Calculated properties

formula & space group & system & method & remark & result \\
\hline
AgCuHgGeS4 & I-4 & - & r²SCAN & - & electron density-of-states effective mass 0.086 mₑ; effective density of states for electrons at T = 300 K 6.4e+17 cm^-3; gap to the next-higher conduction band 2.19 eV; m$_h$ 0.87 mₑ; density-of-states mass m$_d$* for holes 1.7 mₑ; hole effective density of states (Nv) at 300 K 5.5e+19 cm^-3 \\
Ca3Ni2 & Cmmm & - & r²SCAN & metallic, and in good metals electrons carry most of the heat & bulk-to-shear modulus ratio 1.66; longitudinal acoustic velocity 4.41 km s⁻¹; transverse wave speed c$_T$ 2.55 km s⁻¹; Debye sound velocity v$_D$ 2.83 km s⁻¹; Θ$_D$ 286 K; lower limit of lattice thermal conductivity 0.61 W/m-K \\
Sc$_2$Pt$_6$Al$_{15}$ & Cmcm, #63 & - & r²SCAN & - & intraband plasma frequency 3.49 eV; rms Fermi velocity ⟨v_F²⟩^(1/2) 4.94 ×10⁵ m/s; ρ$_0$ × λ 21.9 ×10⁻¹⁶ Ω m²; plasma frequency along the direction where it is lowest 2.43 eV; max. plasma freq. 3.92 eV; ρλ product along the best axis 17.9 ×10⁻¹⁶ Ω m² \\
ThMgSi$_2$ & I4$_1$/amd, #141 & - & r²SCAN & - & electronic density of states at the Fermi level N(E$_F$) 0.60 per eV per atom \\
CeH2Cl6 & C2/c & - & r2SCAN+rVV10 shifted to the HSE06 gap & - & zero-frequency electronic refractive index 1.86; ε$_∞$ 3.47; optical constant n at 589 nm 1.98; long-wavelength birefringence 0.120; birefringence at 589 nm 0.163; direct absorption onset at α = 1 μm⁻¹ 2.74 eV \\
Pd$_5$GaP & P4/mmm, #123 & - & r²SCAN & - & color coordinate L* 84; redness (a*) -3; CIELAB b* 3; C*$_{ab}$ 4 \\
Cd$_2$Br$_3$F & C2/m, #12 & - & r2SCAN+rVV10 & - & hole effective mass along [010] 0.47 mₑ; m$_h$* (⊥ bc plane) 9.2 mₑ; m$_h$* along c 37 mₑ \\
Tl$_3$AgMg$_2$F$_9$ & C2/m, #12 & - & HSE & - & highest Ag on-site moment magnitude within atom-centered spheres 0.64 Bohr magnetons; highest F on-site moment magnitude within atom-centered spheres 0.10 Bohr magnetons \\
Ca$_3$Pd$_9$B$_2$Bi & P$\bar{3}$m1, #164 & - & r²SCAN & - & interband imaginary permittivity ε″ at 0.5 eV 76; interband imaginary permittivity ε″ at 0.75 eV 61; interband imaginary permittivity ε″ at 1 eV 41; interband imaginary permittivity ε″ at 1.25 eV 30; interband imaginary permittivity ε″ at 1.5 eV 22; interband imaginary permittivity ε″ at 2 eV 16 \\
V$_2$Co$_3$Ga$_2$ & R$\bar{3}$m, #166 & - & r²SCAN & metallic, and in good metals electrons carry most of the heat & bulk-to-shear modulus ratio 2.23; longitudinal acoustic velocity 5.93 km s⁻¹; transverse wave speed c$_T$ 3.14 km s⁻¹; Debye sound velocity v$_D$ 3.51 km s⁻¹; Θ$_D$ 447 K; lower limit of lattice thermal conductivity 1.2 W/m-K \\
FeNpI$_6$ & P$\bar{3}$1m, #162 & - & r2SCAN+U+rVV10 & - & on-site magnetic moment m_Np 3.16 Bohr magnetons \\
YFe & R-3m & - & r2SCAN + spin-orbit coupling & - & magnetic polarization J (spin only) 0.39 T \\
C3H4N2OS & P21/c & - & r2SCAN+rVV10 & - & S quadrupolar coupling constant C$_Q$ (absolute value) 36.6 MHz; highest ν$_{NQR}$(S) 20.2 MHz \\
Y2MgAg6 & C2/m & - & r²SCAN & - & Y-4d N(E$_F$) per eV per Y atom 1.09; Ag-4d N(E$_F$) per eV per Ag atom 0.041 \\
Rb$_2$WClF$_6$ & P1, #1 & - & r2SCAN+U & - & hole effective mass m$_h$* at 5° from [100] 26 mₑ \\
K$_2$NaSb & P6$_3$/mmc, #194 & - & r2SCAN + spin-orbit coupling & - & spin-orbit-induced spin splitting in the valence band 0.00 meV; valence-band linear Rashba/Dresselhaus spin-splitting coefficient 0.00 eV Å; conduction band spin-splitting energy 0.00 meV; linear spin-splitting coefficient of the conduction band 0.00 eV Å \\
La$_4$Pt$_2$Au$_3$ & P$\bar{3}$m1, #164 & - & r²SCAN & - & average atomic basin volume of lanthanum from Bader analysis 21.7 Å^3; average atomic basin volume of platinum from Bader analysis 28.7 Å^3; average atomic basin volume of gold from Bader analysis 26.2 Å^3 \\
Ta3Sb2S6 & P63/mcm & 121Sb Mössbauer spectrum & r²SCAN & - & isomer shift (IS) at the Sb site relative to InSb -5.25 mm/s; antimony nuclear quadrupole coupling e²Qq -13.58 mm/s; principal EFG component V$_{zz}$ at the Sb site 31.0 ×10²¹ V/m²; EFG asymmetry parameter η at the Sb site 0.00 \\
ZrTi$_2$PtN & P4/mmm, #123 & - & r²SCAN & - & calculated E$_{gap}$ 0.00 eV \\
Rb$_2$ScPuO$_6$ & Fm$\bar{3}$m, #225 & - & r²SCAN & - & net spin moment 0.00 Bohr magnetons per atom \\
Li$_6$VAt$_8$ & Fm$\bar{3}$m, #225 & - & r2SCAN+rVV10 & - & cell volume per atom 30.6 Å3/atom \\
Ti$_2$NiRh$_2$ & Cmc2$_1$, #36 & - & r²SCAN & - & electronic density of states at the Fermi level N(E$_F$) 0.55 per eV per atom \\
AgGaSe$_2$ & P$\bar{4}$m2, #115 & - & r2SCAN+rVV10 & - & principal EFG component V$_{zz}$ at the Ag site -6.62 ×10²¹ V/m²; EFG asymmetry parameter η at the Ag site 0.00; principal EFG component V$_{zz}$ at the Ga site 1.06 ×10²¹ V/m²; EFG asymmetry parameter η at the Ga site 0.00; Ga quadrupolar coupling constant C$_Q$ (absolute value) 4.37 MHz; highest ν$_{NQR}$(Ga) 2.18 MHz \\
C$_{12}$H$_8$P$_8$ & P$\bar{1}$, #2 & - & r2SCAN+rVV10 shifted to the HSE06 gap & - & direct absorption onset at α = 1 μm⁻¹ 2.90 eV; calculated absorption threshold measured from the band-gap energy 0.06 eV; direct absorption onset at α = 10 μm⁻¹ 3.48 eV; absorption coefficient at 589 nm from direct transitions 0.00 per μm; η$_{max}$ of an ideal 0.5 μm thick solar cell (direct transitions only) 5.6 % \\
Bi$_2$FeTiO$_6$ & C2/c, #15 & - & r2SCAN+U & - & Ti–O nearest-neighbor distance 1.95 Å; Fe–O nearest-neighbor distance 2.08 Å; Bi–O nearest-neighbor distance 2.20 Å \\
Li$_4$Sc$_3$TaS$_8$ & R$\bar{3}$m, #166 & - & HSE & - & highest Ta on-site moment magnitude within atom-centered spheres 0.85 Bohr magnetons \\
Ca4V2O9 & P-3c1 & - & r²SCAN & - & ab-plane hole mass 19 mₑ \\
TaV$_5$Pt$_2$ & P$\bar{4}$m2, #115 & - & r²SCAN & - & average atomic basin volume of tantalum from Bader analysis 14.9 Å^3; average atomic basin volume of vanadium from Bader analysis 11.1 Å^3; average atomic basin volume of platinum from Bader analysis 22.8 Å^3 \\
CaSe$_2$O$_5$ & Pbcn, #60 & - & r²SCAN & - & energy separation ΔE to the next valence band 0.00 eV \\
C8H15N3O3S & P-1 & - & r2SCAN+rVV10 & - & principal EFG component V$_{zz}$ at the S site 18.8 ×10²¹ V/m²; EFG asymmetry parameter η at the S site 0.76; S quadrupolar coupling constant C$_Q$ (absolute value) 31.6 MHz; highest ν$_{NQR}$(S) 17.3 MHz \\
Li$_2$PbCeCl$_8$ & P$\bar{1}$, #2 & - & r2SCAN+rVV10 shifted to the HSE06 gap & - & index of refraction at 31° to the b-axis for a wavelength of 589 nm 1.88; refractive index at 589 nm in a direction 29° from the a axis 2.02; principal index of refraction at λ = 589 nm with vibration direction 8° from c 2.12 \\
Zn$_{11}$AlSn & C2/m, #12 & - & r²SCAN & - & ρλ along the worst axis 13.5 ×10⁻¹⁶ Ω m² \\